Simulation summary

Task: estimate the transition-state theory on r²SCAN+rVV10 result for the reaction C2H3O2* + H2 → AcOH + H* at a full inhibitor layer of acetic acid (bound by AcOH → C2H3O2* + ½ H2; 5.6 per nm²) on bare TiN(100) (1.78 nm² cell, gas at 10 Pa) (remark: this method missed its lab check on layers' densities and losses; a lower path may exist; the saddle may be that of another motion; the top comes before the co-reactant splits).
Answer: log10 of the net rate per site in s⁻¹ at 150 °C, ignoring competing reactions -27.1, log10 of the net rate per site in s⁻¹ at 250 °C, ignoring competing reactions -20.5, log10 of the net rate per site in s⁻¹ at 350 °C, ignoring competing reactions -16.0 and log10 of the net rate per site in s⁻¹ at 450 °C, ignoring competing reactions -12.8

Task: estimate the r²SCAN+rVV10 result for the reaction Ru(tmm)(CO)3 → Ru(tmm)(CO)2* + CO (Ru(tmm)(CO)3 = tricarbonyl(trimethylenemethane)ruthenium) on (101) face of α-cristobalite (SiO₂) bearing 4.9 NH₂ groups per square nanometer (in-plane cell area 1.63 nm²) (remark: the slab has a lower form; the surface is metastable, as it has a lower form).
Answer: length of the new Ru-N bond in the product 2.26 Å

Task: estimate the transition-state theory on rev-vdW-DF2//r²SCAN+rVV10 result for the reaction Hf(NMe2)4 → HfC8H24N4(H)* (in which the surface's O-H bond parts, with what it took from the surface in brackets; Hf(NMe2)4 = tetrakis(dimethylamido)hafnium) at a full inhibitor layer of hexanethiol (bound by HexSH + OH* → C6H13S* + H2O; 4.2 per nm²), less one molecule per cell, on a-HfO₂ with an OH site density of 6.7 sites/nm² (surface cell area 1.19 nm², p = 10 Pa) (remark: not checked against measurements; from a constrained structure, not a true saddle; one patch of a glass that a learned potential made; the reference layer relaxed to a lower form; the top may be a constrained point on the way into the layer; with estimated vibrations).
Answer: log10 of the first-order rate constant for reaction of the adsorbed species, in s⁻¹, at 250 °C 7.2 and log10 of the reverse rate constant in s⁻¹ at 250 °C 12.0

Task: estimate the transition-state theory on optB88-vdW//r²SCAN+rVV10 result for (cyclopentadienyl)tris(dimethylamido)hafnium adsorbed on a full inhibitor layer of octylphosphonic acid (bound by OctPO3H2 → PC8H18O3* + ½ H2; 5.7 per nm²), less one molecule per cell, on bare Ru(0001) (1.57 nm² cell, gas at 10 Pa) (remark: not checked against measurements; the reference layer relaxed to a lower form; with estimated vibrations).
Answer: log10(θ) at adsorption-desorption equilibrium for the intact molecule, 250 °C, reactions ignored -6.4

Task: estimate the transition-state theory on r²SCAN+rVV10 result for the reaction HfCl4 → HfCl3* + Cl* at a full inhibitor layer of octylphosphonic acid (bound by OctPO3H2 → PC8H18O3* + ½ H2; 5.4 per nm²) on clean (110) facet of W (surface cell area 1.48 nm², p = 10 Pa) (remark: not checked against measurements; a higher saddle may lie on the way; from a constrained structure, not a true saddle; includes a rearrangement of the surface; other bonds change too; the inhibitors move aside, over an unknown barrier; with estimated vibrations).
Answer: log10 of the net rate per site in s⁻¹ at 150 °C, ignoring competing reactions -22.7, log10 of the net rate per site in s⁻¹ at 250 °C, ignoring competing reactions -18.7 and log10 of the net rate per site in s⁻¹ at 350 °C, ignoring competing reactions -15.9

Q: What does optB88-vdW//r²SCAN+rVV10 give for tricarbonyl(trimethylenemethane)ruthenium adsorbed on a full inhibitor layer of 1,2-ethanedithiol (bound by ethanedithiol + NH2* → C2H5S2* + NH3; 3.4 per nm²), less one molecule per cell, on amorphous Si₃N₄ film surface with NH₂ and NH site densities of 4.3 and 4.3 nm⁻², respectively (in-plane cell area 1.16 nm²) (remark: not checked against measurements; one patch of a glass that a learned potential made; the reference layer relaxed to a lower form; the slab has a lower form)?
A: The energy of molecular adsorption, with negative values meaning bound is -0.98 eV.

Task: estimate the r²SCAN+rVV10 result for the reaction HfCl4 → HfCl3* + Cl* at a full inhibitor layer of 1-hexene (bound by BuCHCH2 → C6H11* + ½ H2; 2.7 per nm²) on clean (111) facet of Cu (in-plane cell area 1.48 nm²) (remark: the inhibitors move aside, over an unknown barrier).
Answer: partial charge of the reacting Cu atom at the transition state from Bader analysis 0.05 e, partial charge of the reacting Hf atom at the transition state from Bader analysis 2.25 e and partial charge of the reacting Cl atom at the transition state from Bader analysis -0.62 e